crystal  functional  threshold voltage [V]  effective work function [eV]  work of separation [J/m²]
high-k/metal gate stack of TiN over 1.8 nm HfO₂ over 0.7 nm SiO₂ with 3 N incorporated in the oxygen plane  Ours   (PBE)  -0.0119  4.19  6.93